DFT results

Task: estimate the PET-MAD (a learned potential) result for O* on strained Be(0001) (ε = -5%).
Answer: adsorption energy E<sub>ads</sub> of O at 1/4 monolayer -4.19 eV, incremental adsorption energy of O from 1/4 to 1/2 ML coverage -3.51 eV, E<sub>ads</sub>(O) from 1/2 to 1 ML -0.527 eV and frequency of the oxygen vibration normal to the surface at 1/4 ML coverage 554 1/cm

Q: What does r2SCAN (VASP, four layers) give for O* on strained Al(111) (ε = -3%)?
A: The adsorption energy E<sub>ads</sub> of O at 1/4 monolayer is -4.52 eV, the incremental adsorption energy of O from 1/4 to 1/2 ML coverage is -4.66 eV, the E<sub>ads</sub>(O) from 1/2 to 1 ML is -5.08 eV and the frequency of the oxygen vibration normal to the surface at 1/4 ML coverage is 410 1/cm.

Q: What does the mean of r2SCAN and BEEF-vdW give for O adsorbed on monolayer V on Rh/Ir(111) under +1% strain?
A: The adsorption energy E<sub>ads</sub> of O at 1/4 monolayer is -5.85 eV, the change in work function at a coverage of 1/4 monolayer is -0.12 eV and the surface–subsurface layer swap energy with adsorbed O is 0.73 eV per atom.

Task: estimate the PET-MAD (a learned potential) result for oxygen on a monolayer of Re on Ru(0001).
Answer: adsorption energy E<sub>ads</sub> of O at 1/4 monolayer -4.21 eV, incremental adsorption energy of O from 1/4 to 1/2 ML coverage -4.31 eV, E<sub>ads</sub>(O) from 1/2 to 1 ML -3.75 eV and frequency of the oxygen vibration normal to the surface at 1/4 ML coverage 530 1/cm

Task: estimate the PET-MAD (a learned potential) result for O adsorbed on monolayer Ir on V/Ru(0001) under +2.5% strain.
Answer: adsorption energy E<sub>ads</sub> of O at 1/4 monolayer -2.10 eV, incremental adsorption energy of O from 1/4 to 1/2 ML coverage -1.81 eV, E<sub>ads</sub>(O) from 1/2 to 1 ML -0.692 eV and frequency of the oxygen vibration normal to the surface at 1/4 ML coverage 470 1/cm

Q: What does PET-MAD (a learned potential) give for O* on strained Re(0001) (ε = -3%)?
A: The adsorption energy E<sub>ads</sub> of O at 1/4 monolayer is -4.60 eV, the incremental adsorption energy of O from 1/4 to 1/2 ML coverage is -4.48 eV, the E<sub>ads</sub>(O) from 1/2 to 1 ML is -3.72 eV and the frequency of the oxygen vibration normal to the surface at 1/4 ML coverage is 552 1/cm.

Task: estimate the PET-MAD (a learned potential) result for atomic oxygen on a Pt monolayer on Zn/Pt(111) at a strain of +3%.
Answer: adsorption energy E<sub>ads</sub> of O at 1/4 monolayer -1.88 eV, incremental adsorption energy of O from 1/4 to 1/2 ML coverage -1.06 eV, E<sub>ads</sub>(O) from 1/2 to 1 ML 0.304 eV and frequency of the oxygen vibration normal to the surface at 1/4 ML coverage 425 1/cm

Task: estimate the BEEF-vdW (VASP) result for O* on strained Fe(110) (ε = +9%).
Answer: adsorption energy E<sub>ads</sub> of O at 1/4 monolayer -3.24 eV and frequency of the oxygen vibration normal to the surface at 1/4 ML coverage 405 1/cm

Task: estimate the r2SCAN (our DFT code, four layers) result for oxygen on a monolayer of Pt on Cu on Pt(111).
Answer: adsorption energy E<sub>ads</sub> of O at 1/4 monolayer -0.944 eV, incremental adsorption energy of O from 1/4 to 1/2 ML coverage -0.369 eV, change in work function at a coverage of 1/4 monolayer -0.10 eV and frequency of the oxygen vibration normal to the surface at 1/4 ML coverage 466 1/cm

Task: estimate the PET-MAD (a learned potential) result for O/Au(1 ML)/Pt(111).
Answer: adsorption energy E<sub>ads</sub> of O at 1/4 monolayer -0.492 eV, incremental adsorption energy of O from 1/4 to 1/2 ML coverage 0.354 eV, E<sub>ads</sub>(O) from 1/2 to 1 ML 1.35 eV and frequency of the oxygen vibration normal to the surface at 1/4 ML coverage 424 1/cm

Task: estimate the BEEF-vdW (Quantum ESPRESSO) result for atomic oxygen on a Ni monolayer on Cu/Ni(111) at a strain of +7%.
Answer: adsorption energy E<sub>ads</sub> of O at 1/4 monolayer -2.75 eV and frequency of the oxygen vibration normal to the surface at 1/4 ML coverage 399 1/cm

Q: What does the mean of r2SCAN and BEEF-vdW give for O* on strained Cu(111) (ε = +9%)?
A: The adsorption energy E<sub>ads</sub> of O at 1/4 monolayer is -2.02 eV, the incremental adsorption energy of O from 1/4 to 1/2 ML coverage is -0.966 eV, the E<sub>ads</sub>(O) from 1/2 to 1 ML is 0.432 eV, the change in work function at a coverage of 1/4 monolayer is 0.90 eV and the surface–subsurface layer swap energy with adsorbed O is 0.00 eV per atom.